DFT results

Compound & Case & Functional & Remark & Removal energy (at the easiest site found, with any ligands taken from the surface) [eV] \\
\hline
SnO$_{2}$(110) (rutile, initially clean) following 1:2 O-to-Br exchange of 4.7 O/nm² & removal of one surface atom as SnBr4(g), 1.29 nm² cell & rev-vdW-DF2//r2SCAN+rVV10 & not checked against measurements; an upper bound; sensitive to the slab's thickness & 1.49 \\
rearranged F-containing amorphous Al$_{2}$O$_{3}$ after replacement of 3.6 O/nm² with 2 F each & removal of one surface atom as AlF3(g), 1.11 nm² cell & RPBE//r2SCAN+rVV10 & not checked against measurements; a rebuilt layer, which a real surface needn't reach; an upper bound; one patch of a glass that a learned potential made & 3.49 \\
initially bare β-Si3N4(10-10), after adsorbing 6.0 H per nm² & removal of one surface atom as NH3(g), 1.32 nm² cell & r2SCAN+rVV10 & not checked against measurements; a rebuilt layer, which a real surface needn't reach; an upper bound & 5.16 \\
rearranged form of fluorinated β-Ga2O3(010), with terminal F and bridging F, after replacing 2.2 O per nm² by 2 F each & removal of one surface atom as GaF3(g), 1.37 nm² cell & r2SCAN+rVV10 & not checked against measurements; a rebuilt layer, which a real surface needn't reach; an upper bound & 4.74 \\
F-covered Nb(110) at a coverage of 13.0 F atoms/nm², starting from the clean surface & removal of one surface atom as NbF3(g), 0.92 nm² cell & r2SCAN+rVV10 & not checked against measurements; an upper bound & 8.15 \\
TiO$_{2}$-terminated tetragonal SrTiO$_{3}$(001), initially bare, with 5.0 O per nm² each replaced by 2 Cl & removal of one surface atom as SrCl2(g), 1.21 nm² cell & HSE06//r2SCAN+rVV10 & not checked against measurements; a rebuilt layer, which a real surface needn't reach; an upper bound & 4.37 \\
amorphous Si2N2O with 1.7 NH2, 3.4 OH and 3.4 NH per nm², after adsorbing 5.1 HF per nm² & removal of one surface atom as NH3(g), 1.18 nm² cell & HSE06//r2SCAN+rVV10 & not checked against measurements; a rebuilt layer, which a real surface needn't reach; an upper bound; one patch of a glass that a learned potential made; the starting surface has a lower form & 0.45 \\
initially bare InP(110), after adsorbing 20.4 F per nm² & removal of one surface atom as PF3(g), 1.47 nm² cell & rev-vdW-DF2//r2SCAN+rVV10 & not checked against measurements; a rebuilt layer, which a real surface needn't reach; an upper bound & 0.20 \\